DFT results

With rSCAN, we obtain for AuGaS$_{2}$ [I$\bar{4}$2d, #122] an average volume per atom of 21 Å^3/atom. With PET-MAD-S 1.6 (machine-learned potential), we obtain for BaAu$_{3}$Si [R3m, #160] an average volume per atom of 23 Å^3/atom. With r2SCAN+SOC, we obtain for Mg2Y2LuIn [P-3m1] (-1.5% biaxial strain in the (0001) plane) an average volume per atom of 26 Å^3/atom. With PET-MAD-S 1.6 (machine-learned potential), we obtain for Zn$_{2}$Ge$_{2}$P$_{3}$Sb [C2, #5] (-1.2% uniaxial strain along [010]) an average volume per atom of 22 Å^3/atom.